Relaxed structures from a DFT study of Zn on Si's site near the interface of amorphous SiO2 on amorphous InGaZnO4 (model 2)

They can include metastable forms and reference structures, such as a clean host or a free molecule. Learned potentials proposed many of the starting structures, and made any amorphous part.

A periodic cell (Ga20In20O150Si34Zn21, charge -1, net moment 1 μB), relaxed in r2SCAN:
245
Lattice="11 0 0 0 11 0 0 0 26.7144" pbc="T T T"
O 4.949 2.447 0.001
O 7.236 1.144 0.079
O 1.087 7.104 0.071
In 10.959 8.994 0.105
Zn 9.191 1.066 0.179
O 3.594 9.069 0.164
Zn 10.837 3.401 0.509
O 7.234 3.712 0.503
O 6.672 6.819 0.704
Zn 5.971 0.036 0.972
O 6.952 9.383 1.012
Ga 2.587 10.581 1.02
Zn 2.665 7.587 1.149
O 9.841 10.522 1.098
O 9.86 7.832 1.505
Zn 2.354 2.883 1.589
O 9.595 2.387 1.703
Zn 0 6.269 1.691
O 4.299 0.008 1.782
O 3.963 6.325 1.752
O 1.555 9.257 1.852
O 1.731 1.049 1.966
O 0.813 4.343 1.992
O 9.008 5.338 1.997
Zn 10.681 0.812 2.391
In 8.615 9.241 2.401
In 7.997 3.445 2.599
In 5.762 6.718 2.607
O 1.419 6.857 2.986
O 3.253 3.37 3.223
In 2.87 5.402 3.297
O 6.614 2.091 3.391
O 7.481 7.698 3.466
Ga 4.581 10.276 3.465
O 6.81 5.127 3.636
Ga 1.611 8.609 3.617
O 8.946 10.916 3.583
Ga 8.614 6.085 3.73
In 0.177 3.701 3.846
O 3.536 8.797 3.786
O 6.378 10.239 3.797
Zn 4.801 2.49 3.967
Zn 2.004 0.892 4.055
O 0.264 1.698 4.179
O 3.885 0.688 4.449
O 9.236 4.113 4.379
Ga 7.345 0.733 4.459
O 4.487 6.332 4.466
O 0.927 10.083 4.579
O 9.899 6.903 4.703
Zn 10.151 0.21 5.108
Zn 6.893 8.722 5.141
O 1.559 4.736 5.173
Ga 5.817 5.201 5.307
Ga 3.725 7.81 5.491
O 4.643 3.707 5.616
O 1.784 7.847 5.57
O 8.671 1.408 5.651
O 5.048 9.095 6.019
Ga 2.833 3.681 6.136
O 8.277 9.65 6.143
O 6.194 1.031 6.225
In 0.24 6.402 6.159
O 6.649 6.79 6.173
O 2.476 1.86 6.351
In 9.074 3.313 6.408
O 7.109 4.282 6.401
Ga 1.101 9.535 6.429
In 4.286 0.174 6.492
O 0.008 0.044 6.888
O 3.95 6.777 7.067
Zn 6.163 2.765 7.233
O 9.573 5.32 7.24
Zn 7.876 0.436 7.284
Ga 7.766 5.853 7.33
O 2.685 9.966 7.262
Ga 0.952 1.525 7.398
O 10.932 3.048 7.406
Zn 5.576 7.798 7.513
O 10.884 8.4 7.478
Ga 9.062 8.89 7.576
O 2.84 4.172 7.905
O 8.058 2.314 8.127
O 1.069 6.147 8.217
Ga 2.967 6.003 8.373
O 8.226 7.46 8.383
O 4.452 0.646 8.588
Zn 10.998 4.541 8.659
Zn 3.354 2.541 8.847
O 8.383 10.173 8.805
O 5.42 3.105 8.986
O 1.685 1.457 9.094
O 7.185 5.301 9.074
O 5.415 8.741 9.105
Ga 0.659 7.861 9.237
In 3.554 9.75 9.154
O 2.573 7.803 9.579
Ga 8.602 2.735 9.808
O 4.152 5.783 9.83
Ga 8.723 6.204 9.821
Ga 5.649 4.687 9.907
Zn 9.839 10.614 10.034
O 0.493 9.61 10.056
O 9.959 1.546 10.185
O 9.486 4.412 10.175
O 10.34 7.095 10.265
In 7.075 8.985 10.275
In 5.298 1.372 10.405
Ga 0.699 2.019 10.508
O 3.707 2.667 10.836
O 1.049 3.833 10.842
O 7.354 2.178 11.099
Ga 3.69 7.116 11.137
O 3.496 10.611 11.057
O 7.883 7.152 11.19
O 6.105 10.647 11.312
O 8.743 9.765 11.54
Ga 2.753 3.938 11.647
O 5.894 4.763 11.747
In 1.578 10.13 11.745
Zn 10.582 4.702 11.905
O 5.291 7.872 11.897
O 0.909 1.116 12.088
O 2.973 5.708 12.245
In 9.662 7.963 12.255
O 2.705 8.29 12.307
In 7.648 0.426 12.431
Zn 6.901 3.406 12.661
In 4.417 9.67 12.735
In 6.679 6.434 12.768
O 10.772 6.311 12.879
Zn 1.463 7.056 13.172
O 0.297 9.076 13.311
O 2.608 3.42 13.419
O 6.183 1.843 13.487
O 8.066 4.748 13.522
O 10.332 3.474 13.596
O 8.155 7.593 13.842
O 2.43 10.522 13.807
O 8.994 0.743 13.858
In 0.951 2.116 13.866
O 5.605 10.474 14.201
In 3.465 5.082 14.259
O 5.281 6.211 14.429
Si 1.136 9.866 14.49
Si 9.161 4.103 14.557
Si 5.609 0.994 14.753
O 0.162 0.068 15.024
O 2.168 6.5 15.09
O 4.146 1.527 15.223
Si 9.522 10.997 15.155
O 8.283 3.033 15.411
Si 8.162 8.116 15.37
O 8.935 9.519 15.351
O 1.62 2.472 15.719
O 9.832 5.014 15.742
Si 5.294 7.218 15.732
O 4.027 8.226 15.656
O 6.602 8.121 15.84
O 1.443 8.919 15.758
O 6.587 1.161 16.052
Si 3.144 2.392 16.127
O 3.863 3.961 16.15
Si 2.514 7.76 16.067
O 9.181 0.807 16.504
Si 7.975 1.875 16.486
O 8.898 7.256 16.506
O 5.069 6.197 16.975
Si 9.37 5.828 17.066
Si 4.606 4.722 17.434
O 2.51 7.493 17.647
O 3.13 1.891 17.653
O 5.863 3.867 17.897
O 8.159 5.095 17.858
O 7.962 2.452 17.992
O 10.528 6.096 18.161
O 0.717 0.688 18.401
Si 7.365 3.85 18.511
O 3.54 4.8 18.618
Si 1.981 1.693 18.769
O 1.342 3.105 19.229
Si 2.522 7.861 19.223
O 9.857 9.664 19.244
O 2.935 9.393 19.501
Si 10.812 10.968 19.558
Si 10.81 6.462 19.722
O 1.075 7.458 19.793
O 2.86 1.018 19.955
O 3.579 6.968 20.037
O 7.37 3.888 20.119
Si 3.713 5.371 20.135
O 9.825 1.034 20.299
O 9.634 7.329 20.435
O 0.066 5.054 20.497
Si 1.189 3.886 20.643
Si 9.243 8.895 20.588
Si 2.516 10.561 20.559
O 5.183 5.129 20.66
O 0.915 10.481 20.657
O 7.649 8.929 20.942
O 2.587 4.633 21.017
Si 6.469 4.468 21.344
Si 9.285 0.506 21.749
O 0.892 2.742 21.739
O 9.76 9.905 21.805
O 7.672 0.404 21.87
O 3.167 10.444 22.001
O 7.258 5.6 22.145
Si 7.191 9.868 22.222
O 5.937 3.302 22.309
O 5.6 9.767 22.332
O 9.864 1.489 22.878
Si 4.404 10.611 23.014
Si 0.332 2.142 23.132
O 4.904 1.124 23.225
O 9.341 4.682 23.41
O 8.892 7.242 23.41
Si 8.15 5.793 23.482
Si 5.402 2.598 23.641
O 7.825 9.545 23.682
O 1.179 0.962 23.853
O 0.54 5.965 24.076
O 0.388 3.354 24.178
O 4.13 3.321 24.381
Si 10.598 4.736 24.426
Si 8.9 8.536 24.387
O 3.949 10.03 24.435
O 6.625 2.611 24.722
O 7.334 5.599 24.835
O 3.451 7.413 24.806
O 10.297 9.139 24.83
Zn 1.821 6.71 25.065
Si 4.127 8.733 25.391
Si 1.254 0.913 25.488
O 5.736 8.537 25.506
O 2.738 1.508 25.836
O 8.256 8.033 25.831
Si 3.597 2.897 25.869
O 10.092 4.742 26
O 10.985 1.688 26.173
O 1.418 10.462 26.182
Si 6.53 2.551 26.343
Si 6.845 8.213 26.602
O 2.707 3.916 26.697
In 8.208 5.536 26.695

A periodic cell (Ga20In20O150Si34Zn21, charge +4), relaxed in r2SCAN:
245
Lattice="11 0 0 0 11 0 0 0 26.7144" pbc="T T T"
O 4.802 2.879 0.001
O 1.098 7.135 0.061
In 0.038 9.091 0.056
Zn 9.031 1.078 0.22
O 7.071 1.322 0.163
O 3.536 9.025 0.214
Zn 10.672 3.412 0.54
O 7.212 3.849 0.545
O 6.681 6.921 0.72
Zn 5.939 0.079 0.993
O 7.018 9.492 1.009
Ga 2.573 10.544 1.142
Zn 2.622 7.568 1.21
O 9.844 10.574 1.153
O 9.868 7.937 1.434
Zn 2.311 2.653 1.579
Zn 10.946 6.303 1.573
O 3.956 6.321 1.712
O 4.275 0.005 1.821
O 9.52 2.383 1.793
O 0.923 4.173 1.903
O 1.483 9.222 1.871
O 9.133 5.428 1.97
O 1.659 0.917 2.181
In 8.582 9.225 2.436
Zn 10.59 0.796 2.499
In 7.91 3.463 2.6
In 5.763 6.702 2.588
O 1.431 6.817 2.856
O 3.369 3.312 3.002
In 2.866 5.303 3.213
O 6.601 2.057 3.416
O 7.506 7.67 3.477
Ga 4.584 10.23 3.501
O 6.83 5.12 3.585
Ga 1.551 8.562 3.647
O 8.991 10.914 3.601
Ga 8.656 6.076 3.726
O 3.499 8.762 3.746
In 0.128 3.678 3.761
O 6.402 10.207 3.805
Zn 4.77 2.411 3.945
O 0.158 1.673 4.199
Zn 1.95 0.891 4.3
O 9.211 4.132 4.345
O 4.479 6.276 4.399
O 3.89 0.626 4.507
Ga 7.305 0.726 4.503
O 10.028 6.899 4.589
O 0.857 10.044 4.629
O 1.571 4.7 5.041
Zn 10.076 0.045 5.203
Zn 6.923 8.668 5.163
Ga 5.801 5.158 5.266
Ga 3.717 7.739 5.437
O 4.6 3.662 5.54
O 1.776 7.796 5.512
O 8.677 1.35 5.693
O 5.058 9.026 5.955
Ga 2.794 3.666 6.077
O 6.637 6.755 6.134
O 8.384 9.602 6.084
O 6.229 0.981 6.237
O 2.306 1.861 6.169
In 0.224 6.365 6.173
In 9.062 3.317 6.382
O 7.076 4.242 6.358
In 4.367 0.044 6.518
Ga 1.106 9.484 6.464
O 0.001 0.017 6.912
O 3.938 6.711 7.013
Zn 6.148 2.741 7.222
O 9.543 5.315 7.164
O 2.704 9.92 7.244
Ga 7.742 5.827 7.313
Zn 7.899 0.426 7.351
Ga 0.895 1.549 7.374
O 10.879 3.06 7.409
Zn 5.543 7.735 7.501
O 10.895 8.359 7.473
Ga 9.067 8.851 7.602
O 2.827 4.12 7.848
O 7.977 2.321 8.12
O 1.059 6.095 8.193
Ga 2.954 5.971 8.35
O 8.211 7.418 8.366
O 4.426 0.66 8.574
Zn 0.002 4.508 8.727
Zn 3.386 2.531 8.829
O 8.37 10.149 8.776
O 5.356 3.103 8.946
O 1.717 1.495 9.026
O 7.159 5.26 9.037
O 5.411 8.794 9.012
In 3.52 9.73 9.174
Ga 0.663 7.842 9.251
O 2.563 7.772 9.538
Ga 8.569 2.699 9.825
O 4.132 5.76 9.798
Ga 8.686 6.165 9.827
Ga 5.637 4.683 9.915
O 9.974 1.526 10.047
O 0.471 9.6 10.039
Zn 9.786 10.592 10.071
O 9.451 4.382 10.163
O 10.313 7.077 10.24
In 6.977 8.918 10.337
In 5.268 1.323 10.46
Ga 0.694 2.004 10.463
O 3.708 2.699 10.788
O 1.029 3.832 10.757
O 3.478 10.618 11.05
O 7.309 2.126 11.074
Ga 3.695 7.084 11.132
O 7.867 7.115 11.184
O 6.058 10.602 11.316
O 8.684 9.746 11.523
Ga 2.711 3.958 11.621
O 5.898 4.739 11.728
In 1.551 10.127 11.737
O 5.304 7.875 11.835
Zn 10.53 4.606 11.917
O 0.89 1.117 12.038
O 2.964 5.702 12.239
In 9.622 7.984 12.268
O 2.709 8.283 12.257
In 7.534 0.353 12.533
Zn 6.92 3.386 12.66
O 10.837 6.319 12.682
In 6.683 6.396 12.79
In 4.38 9.643 12.781
Zn 1.48 7.078 13.199
O 0.317 9.021 13.296
O 2.6 3.386 13.367
O 6.115 1.868 13.462
O 8.107 4.731 13.456
O 10.36 3.489 13.589
O 9.012 0.767 13.788
O 8.192 7.542 13.829
O 2.424 10.501 13.765
In 0.936 2.076 13.857
O 5.662 10.503 14.142
In 3.446 5.046 14.281
O 5.26 6.2 14.385
Si 1.133 9.855 14.481
Si 9.169 4.111 14.555
Si 5.592 1.014 14.759
O 0.161 0.083 14.948
O 2.151 6.518 15.044
Si 9.511 0.015 15.104
O 4.117 1.488 15.236
O 8.924 9.533 15.24
O 8.291 3.036 15.38
Si 8.172 8.118 15.352
O 4.022 8.228 15.577
O 1.637 2.531 15.673
O 9.825 5.066 15.7
Si 5.289 7.215 15.695
O 1.441 8.928 15.748
O 6.601 8.117 15.764
O 6.593 1.185 16.025
Si 3.148 2.398 16.142
O 3.874 3.955 16.141
Si 2.52 7.77 16.052
O 9.184 0.809 16.456
Si 7.985 1.887 16.477
O 8.92 7.301 16.503
O 5.059 6.202 16.932
Si 9.375 5.859 17.06
Si 4.622 4.731 17.433
O 2.542 7.511 17.623
O 3.083 1.914 17.66
O 8.157 5.11 17.813
O 5.881 3.87 17.87
O 7.991 2.465 17.974
O 10.525 6.109 18.162
O 0.692 0.744 18.426
Si 7.383 3.864 18.488
O 3.566 4.816 18.621
Si 1.959 1.737 18.806
Si 2.537 7.891 19.204
O 1.337 3.147 19.28
O 9.828 9.739 19.276
O 2.934 9.429 19.486
Si 10.8 0.025 19.587
Si 10.818 6.503 19.717
O 1.082 7.5 19.759
O 2.848 1.051 19.977
O 3.603 7.008 20.014
O 7.391 3.906 20.095
Si 3.74 5.414 20.132
O 9.856 1.094 20.382
O 9.644 7.376 20.437
O 0.079 5.117 20.532
Si 9.253 8.935 20.606
Si 2.52 10.579 20.556
Si 1.211 3.96 20.675
O 5.208 5.169 20.672
O 0.912 10.509 20.672
O 2.613 4.699 21.03
O 7.669 8.991 21.003
Si 6.494 4.484 21.315
Si 9.344 0.547 21.826
O 0.937 2.851 21.824
O 9.791 9.924 21.857
O 7.727 0.468 21.962
O 3.167 10.468 22.008
O 7.318 5.61 22.113
O 5.976 3.311 22.295
Si 7.195 9.938 22.259
O 5.61 9.779 22.388
O 9.999 1.46 22.982
Si 4.391 10.616 23.026
Si 0.414 2.226 23.201
O 4.945 1.104 23.283
O 9.428 4.821 23.44
Si 8.187 5.885 23.427
O 8.922 7.338 23.405
Si 5.38 2.615 23.597
O 7.817 9.621 23.741
O 1.356 1.169 24.029
O 4.021 3.29 24.227
O 0.39 3.428 24.286
O 0.597 6.069 24.304
Si 8.906 8.62 24.39
Si 10.625 4.815 24.513
O 3.874 10.036 24.453
O 6.528 2.738 24.767
O 7.357 5.659 24.786
O 3.511 7.394 24.884
O 10.274 9.286 24.877
Zn 2.107 6.299 25.3
Si 4.113 8.767 25.418
Si 1.21 1.166 25.643
O 5.728 8.698 25.576
Si 3.527 3.361 25.761
O 8.261 8.054 25.826
O 10.069 4.823 26.074
O 10.791 1.718 26.227
O 2.824 4.72 26.157
O 2.418 2.171 26.269
O 1.521 10.714 26.299
Si 6.399 2.747 26.375
Si 6.867 8.313 26.608
In 8.187 5.644 26.662

A periodic cell (Ga20In20O150Si34Zn21), relaxed in r2SCAN:
245
Lattice="11 0 0 0 11 0 0 0 26.7144" pbc="T T T"
In 8.287 5.728 0.042
In 10.957 9.102 0.043
Zn 9.079 1.175 0.243
O 7.081 1.39 0.157
O 3.563 9.031 0.166
O 7.242 3.901 0.53
Zn 10.774 3.526 0.608
O 6.681 6.944 0.742
Zn 5.949 0.158 0.998
O 6.93 9.511 1.003
Zn 2.594 7.5 1.107
Ga 2.574 10.496 1.097
O 9.785 10.591 1.065
O 9.772 7.903 1.392
Zn 2.401 2.547 1.661
O 3.936 6.323 1.702
O 4.274 0.011 1.789
O 9.589 2.442 1.83
O 1.483 9.173 1.836
O 1.05 4.065 2.02
O 9.039 5.368 2.073
O 1.676 0.845 2.167
Zn 10.69 6.556 2.34
In 8.542 9.254 2.379
Zn 10.616 0.754 2.467
In 7.905 3.443 2.582
In 5.718 6.698 2.605
O 3.569 3.332 2.917
O 1.491 6.817 2.888
In 2.832 5.227 3.157
O 6.621 2.011 3.38
O 7.467 7.647 3.495
Ga 4.593 10.257 3.47
O 6.745 5.075 3.629
Ga 1.658 8.57 3.624
O 8.97 10.879 3.585
O 3.561 8.756 3.741
In 0.052 3.598 3.77
Ga 8.488 5.992 3.83
O 6.392 10.2 3.799
Zn 4.823 2.404 3.997
Zn 1.947 0.818 4.255
O 0.191 1.633 4.258
O 9.147 4.074 4.399
O 4.434 6.25 4.408
O 10.075 6.729 4.421
O 3.887 0.629 4.489
Ga 7.353 0.694 4.478
O 0.919 10.001 4.61
O 1.543 4.633 5.061
Zn 10.103 0.101 5.176
Zn 6.885 8.682 5.152
Ga 5.733 5.137 5.316
Ga 3.729 7.713 5.457
O 1.795 7.761 5.521
O 4.569 3.64 5.583
O 8.654 1.347 5.686
O 5.041 9.013 5.992
Ga 2.768 3.62 6.12
In 0.251 6.318 6.114
O 6.636 6.727 6.131
O 8.335 9.574 6.096
O 6.195 0.967 6.243
O 2.378 1.798 6.279
In 9.046 3.264 6.419
O 7.046 4.222 6.397
Ga 1.099 9.466 6.449
In 4.311 0.075 6.511
O 0.002 10.973 6.923
O 3.969 6.673 7.031
O 9.55 5.311 7.124
Zn 7.871 0.4 7.321
Zn 6.154 2.698 7.267
Ga 7.731 5.794 7.319
O 2.694 9.878 7.253
Ga 0.904 1.49 7.407
O 10.899 3.025 7.418
O 10.876 8.321 7.438
Zn 5.563 7.734 7.508
Ga 9.056 8.837 7.581
O 2.806 4.113 7.883
O 8.04 2.288 8.138
O 1.063 6.093 8.178
O 8.201 7.402 8.35
Ga 2.963 5.949 8.359
O 4.425 0.615 8.582
Zn 0.01 4.5 8.688
O 8.372 10.123 8.789
Zn 3.34 2.505 8.853
O 5.396 3.065 8.998
O 1.671 1.427 9.082
O 7.178 5.249 9.063
O 5.409 8.729 9.067
Ga 0.655 7.817 9.223
In 3.534 9.713 9.169
O 2.564 7.749 9.547
Ga 8.593 2.703 9.822
O 4.149 5.749 9.812
Ga 8.704 6.176 9.812
Ga 5.642 4.647 9.915
O 0.489 9.575 10.031
Zn 9.822 10.578 10.036
O 9.958 1.511 10.16
O 9.483 4.388 10.151
O 10.321 7.068 10.231
In 7.026 8.95 10.307
In 5.266 1.342 10.428
Ga 0.693 1.993 10.508
O 3.676 2.639 10.836
O 1.037 3.817 10.813
O 7.343 2.153 11.104
Ga 3.688 7.083 11.13
O 3.487 10.592 11.056
O 7.872 7.124 11.177
O 6.086 10.626 11.315
O 8.719 9.742 11.53
Ga 2.735 3.921 11.649
O 5.895 4.741 11.744
In 1.561 10.114 11.733
Zn 10.575 4.679 11.905
O 5.293 7.865 11.87
O 0.906 1.102 12.088
O 2.975 5.687 12.239
In 9.653 7.947 12.245
O 2.699 8.268 12.279
In 7.617 0.399 12.455
Zn 6.913 3.392 12.671
O 10.775 6.303 12.847
In 6.679 6.415 12.77
In 4.389 9.647 12.761
Zn 1.463 7.043 13.175
O 0.293 9.067 13.293
O 2.591 3.41 13.417
O 6.162 1.843 13.486
O 8.079 4.748 13.505
O 10.339 3.475 13.595
O 8.999 0.76 13.834
O 8.155 7.591 13.826
O 2.433 10.496 13.791
In 0.943 2.103 13.878
O 5.612 10.477 14.19
In 3.458 5.066 14.267
O 5.276 6.204 14.412
Si 1.129 9.857 14.478
Si 9.169 4.112 14.558
Si 5.605 0.994 14.762
O 0.16 0.068 14.999
Si 9.517 0.012 15.139
O 2.168 6.499 15.082
O 4.143 1.516 15.244
O 8.915 9.54 15.316
O 8.28 3.047 15.405
Si 8.165 8.124 15.353
O 4.028 8.23 15.611
O 1.624 2.465 15.725
O 9.841 5.03 15.734
Si 5.293 7.218 15.713
O 1.434 8.913 15.744
O 6.605 8.115 15.82
O 6.595 1.169 16.049
Si 3.145 2.395 16.145
Si 2.52 7.766 16.053
O 3.864 3.965 16.155
O 9.189 0.825 16.488
Si 7.979 1.891 16.487
O 8.926 7.282 16.485
O 5.064 6.206 16.957
Si 9.38 5.852 17.059
Si 4.611 4.734 17.438
O 2.539 7.527 17.635
O 3.136 1.933 17.679
O 8.154 5.122 17.826
O 5.87 3.883 17.902
O 7.973 2.477 17.991
O 10.521 6.119 18.172
O 0.724 0.754 18.429
Si 7.378 3.88 18.505
O 3.56 4.833 18.633
Si 1.993 1.746 18.804
Si 2.541 7.909 19.21
O 1.365 3.158 19.276
O 9.854 9.744 19.271
O 2.959 9.441 19.492
Si 10.83 0.027 19.589
Si 10.822 6.516 19.724
O 1.087 7.513 19.766
O 2.872 1.062 19.984
O 3.6 7.022 20.026
O 7.405 3.954 20.113
Si 3.747 5.429 20.14
O 9.885 1.101 20.374
O 9.651 7.391 20.44
O 0.099 5.124 20.525
Si 9.262 8.957 20.612
Si 2.534 10.593 20.564
Si 1.226 3.96 20.678
O 5.222 5.201 20.664
O 0.936 10.5 20.664
O 2.626 4.705 21.04
O 7.668 9.014 20.959
Si 6.499 4.518 21.343
Si 9.361 0.55 21.819
O 0.947 2.837 21.804
O 9.792 9.938 21.848
O 7.739 0.489 21.918
O 3.167 10.479 22.017
O 7.279 5.629 22.189
Si 7.198 9.961 22.226
O 5.957 3.324 22.272
O 5.607 9.816 22.317
O 10.007 1.479 22.966
Si 4.41 10.643 23.017
O 4.967 1.135 23.226
Si 0.419 2.25 23.208
O 9.406 4.834 23.448
O 8.88 7.361 23.42
Si 8.168 5.897 23.511
Si 5.379 2.637 23.595
O 7.787 9.648 23.707
O 1.362 1.21 24.038
O 4.018 3.303 24.206
O 0.405 3.485 24.235
O 0.567 6.116 24.24
Si 8.881 8.662 24.39
Si 10.62 4.857 24.509
O 3.936 10.102 24.457
O 6.536 2.763 24.743
O 3.535 7.452 24.72
O 10.252 9.328 24.826
O 7.391 5.691 24.888
Zn 2.11 6.388 25.175
Si 4.119 8.774 25.372
O 5.731 8.652 25.519
Si 1.23 1.218 25.666
Si 3.519 3.427 25.748
O 8.245 8.14 25.837
O 2.798 4.79 26.052
O 10.097 4.835 26.069
O 10.834 1.826 26.232
O 2.462 2.205 26.265
O 1.51 10.75 26.279
Si 6.418 2.82 26.361
O 1.224 7.397 26.541
Si 6.834 8.324 26.606
O 4.822 2.982 26.681

A periodic cell (Ga20In20O150Si34Zn21, net moment 2 μB), relaxed in r2SCAN:
245
Lattice="11 0 0 0 11 0 0 0 26.7144" pbc="T T T"
O 7.05 1.282 0.142
O 1.083 7.104 0.084
In 0.008 9.047 0.071
Zn 9.025 1.079 0.228
O 3.583 9.113 0.163
Zn 10.666 3.411 0.55
O 7.207 3.815 0.531
O 6.665 6.887 0.71
Zn 5.895 0.059 0.989
O 6.933 9.452 0.985
Zn 2.703 7.589 1.099
Ga 2.567 10.532 1.11
O 9.8 10.549 1.112
O 9.836 7.903 1.442
Zn 2.292 2.633 1.608
Zn 10.957 6.305 1.643
O 3.954 6.326 1.722
O 4.246 0.047 1.838
O 9.504 2.364 1.775
O 1.519 9.159 1.826
O 0.901 4.145 1.915
O 9.089 5.394 1.992
O 1.621 0.887 2.131
In 8.546 9.215 2.392
Zn 10.58 0.766 2.494
In 7.928 3.469 2.612
In 5.741 6.703 2.597
O 3.369 3.343 2.992
O 1.348 6.758 2.976
In 2.848 5.325 3.202
O 6.587 2.072 3.396
O 7.463 7.678 3.46
Ga 4.568 10.241 3.499
O 6.816 5.116 3.603
Ga 1.567 8.517 3.614
O 8.986 10.893 3.557
Ga 8.625 6.079 3.743
O 3.506 8.756 3.749
In 0.146 3.646 3.786
O 6.386 10.228 3.784
Zn 4.757 2.431 3.936
Zn 1.929 0.817 4.241
O 0.175 1.653 4.226
O 9.229 4.123 4.36
O 4.465 6.275 4.417
O 3.868 0.64 4.487
Ga 7.284 0.742 4.492
O 0.88 10.001 4.586
O 9.882 6.929 4.72
O 1.558 4.666 5.088
Zn 6.906 8.684 5.146
Zn 10.054 0.055 5.191
Ga 5.785 5.153 5.278
O 4.595 3.663 5.549
Ga 3.72 7.746 5.453
O 1.784 7.78 5.539
O 8.645 1.369 5.643
O 5.049 9.045 5.965
Ga 2.799 3.638 6.109
In 0.227 6.348 6.146
O 6.632 6.751 6.132
O 8.357 9.627 6.07
O 6.194 0.987 6.236
O 2.381 1.819 6.258
In 9.07 3.285 6.388
O 7.08 4.238 6.361
Ga 1.101 9.471 6.431
In 4.303 0.103 6.508
O 0.005 10.993 6.897
O 3.951 6.721 7.031
Zn 6.163 2.737 7.247
O 9.554 5.283 7.206
O 2.689 9.907 7.243
Zn 7.869 0.428 7.319
Ga 7.75 5.819 7.296
Ga 0.915 1.503 7.393
O 10.912 3.031 7.398
Zn 5.56 7.749 7.495
O 10.887 8.354 7.462
Ga 9.066 8.854 7.556
O 2.837 4.129 7.869
O 8.049 2.305 8.112
O 1.064 6.101 8.188
O 8.208 7.428 8.331
Ga 2.961 5.965 8.35
O 4.424 0.633 8.574
Zn 10.986 4.509 8.68
Zn 3.344 2.521 8.847
O 8.374 10.139 8.765
O 5.409 3.079 8.982
O 7.169 5.277 9.036
O 5.411 8.754 9.046
O 1.676 1.437 9.07
Ga 0.655 7.831 9.228
In 3.532 9.727 9.159
O 2.564 7.77 9.548
Ga 8.591 2.709 9.807
O 4.149 5.764 9.801
Ga 8.702 6.182 9.793
Ga 5.644 4.665 9.897
O 0.482 9.585 10.037
Zn 9.817 10.585 10.026
O 9.958 1.518 10.136
O 9.466 4.391 10.16
O 10.318 7.071 10.225
In 7.028 8.956 10.287
In 5.272 1.355 10.417
Ga 0.69 1.999 10.494
O 3.685 2.656 10.822
O 1.032 3.822 10.804
O 3.483 10.603 11.047
O 7.344 2.152 11.089
Ga 3.685 7.092 11.122
O 7.87 7.13 11.159
O 6.083 10.631 11.296
O 8.714 9.746 11.515
Ga 2.729 3.926 11.637
O 5.904 4.747 11.726
In 1.561 10.122 11.73
Zn 10.565 4.68 11.9
O 5.293 7.871 11.854
O 0.901 1.111 12.076
O 2.974 5.691 12.227
In 9.653 7.95 12.231
O 2.7 8.275 12.277
In 7.608 0.395 12.447
Zn 6.917 3.397 12.655
In 4.39 9.651 12.744
O 10.774 6.306 12.84
In 6.68 6.42 12.755
Zn 1.461 7.046 13.165
O 0.292 9.07 13.285
O 2.59 3.412 13.405
O 6.161 1.851 13.473
O 8.078 4.747 13.503
O 10.337 3.472 13.589
O 8.99 0.744 13.828
O 8.157 7.59 13.813
O 2.43 10.504 13.784
In 0.945 2.103 13.869
O 5.617 10.482 14.168
In 3.459 5.067 14.254
O 5.276 6.206 14.396
Si 1.129 9.858 14.469
Si 9.168 4.107 14.553
Si 5.604 0.997 14.746
O 0.16 0.07 14.99
Si 9.517 0.001 15.13
O 2.167 6.497 15.068
O 4.142 1.514 15.232
Si 8.164 8.115 15.343
O 8.933 9.521 15.315
O 8.283 3.039 15.398
O 4.027 8.229 15.598
O 1.626 2.465 15.717
O 9.843 5.02 15.732
Si 5.293 7.22 15.697
O 1.435 8.912 15.734
O 6.602 8.122 15.8
O 6.593 1.162 16.034
Si 2.519 7.764 16.039
Si 3.147 2.394 16.135
O 3.865 3.964 16.142
O 9.186 0.811 16.479
Si 7.979 1.879 16.475
O 8.903 7.262 16.481
O 5.07 6.205 16.941
Si 9.38 5.841 17.058
Si 4.617 4.733 17.422
O 2.541 7.517 17.619
O 3.143 1.929 17.669
O 8.172 5.1 17.841
O 5.877 3.879 17.878
O 7.969 2.454 17.981
O 10.526 6.125 18.163
O 0.735 0.747 18.427
Si 7.378 3.857 18.497
O 3.57 4.829 18.62
Si 2.007 1.738 18.8
Si 2.55 7.904 19.191
O 1.378 3.148 19.275
O 9.867 9.737 19.275
O 2.962 9.438 19.463
Si 10.843 0.022 19.588
Si 10.834 6.512 19.715
O 1.101 7.506 19.756
O 2.888 1.052 19.978
O 3.615 7.022 20.007
O 7.388 3.905 20.105
Si 3.757 5.429 20.126
O 9.895 1.095 20.371
O 9.671 7.386 20.445
O 0.109 5.117 20.512
O 5.233 5.2 20.649
Si 9.283 8.95 20.619
Si 2.549 10.579 20.551
Si 1.239 3.958 20.671
O 0.951 10.497 20.662
O 2.638 4.706 21.029
O 7.691 8.999 20.976
Si 6.508 4.516 21.328
Si 9.371 0.548 21.817
O 0.96 2.844 21.807
O 7.751 0.475 21.93
O 9.812 9.938 21.854
O 3.193 10.437 21.996
O 7.332 5.639 22.115
Si 7.225 9.943 22.244
O 5.963 3.369 22.31
O 5.636 9.793 22.338
O 10.005 1.493 22.959
Si 4.428 10.633 23
O 4.963 1.141 23.145
Si 0.423 2.25 23.203
O 9.43 4.818 23.42
O 8.914 7.341 23.414
Si 8.19 5.879 23.462
Si 5.372 2.623 23.593
O 7.826 9.632 23.724
O 1.349 1.178 24.017
O 4.008 3.259 24.23
O 0.423 3.476 24.245
O 0.572 6.121 24.315
Si 8.9 8.623 24.405
Si 10.622 4.848 24.503
O 3.972 10.131 24.457
O 6.518 2.699 24.756
O 7.357 5.652 24.803
O 3.395 7.505 24.764
O 10.27 9.282 24.876
Zn 2.133 6.273 25.311
Si 4.092 8.784 25.363
O 5.707 8.58 25.499
Si 1.191 1.152 25.64
Si 3.508 3.337 25.773
O 8.242 8.079 25.83
O 10.053 4.8 26.054
O 10.773 1.738 26.179
O 2.815 4.685 26.164
O 2.416 2.131 26.257
O 1.478 10.692 26.272
Si 6.393 2.714 26.372
Si 6.821 8.271 26.58
O 4.798 2.844 26.702
In 8.187 5.623 26.682
